First-principles data

Compound & System & Theory & Remark & Initial-state energy (molecule next to the bond) referenced to the free gas and the bare glass [eV] \\
\hline
methylated silica glass (SiCOH) with three Si atoms for every two methyl groups (simulation cell Si27C18O45H54) & reaction Si-CH3 + CH3OH → Si-OCH3 + CH4 of one molecule with one Si-CH3 bond, attack at the Si of one SiO3C1 unit, 1.83 Å bond taken as typical, leaving C attached to 3 H and 1 Si at 108°, 111° and 113° to this bond & r²SCAN on r²SCAN+rVV10 geometries & not checked against measurements; the glass is a bond-switching model & 0.26 \\
amorphous SiO_x (x = 1.75) in a supercell of composition Si40O70 & reaction Si-Si + HF → Si-F + H-Si of one molecule with one Si-Si bond, attack on Si bonded to 3 O and 1 Si at one representative 2.32 Å bond, displacing Si bonded to 3 O and 1 Si at 104°, 114° and 115° to the breaking bond & PBE0-D3(BJ) on r²SCAN+rVV10 geometries & not checked against measurements; the glass is a bond-switching model & -0.45 \\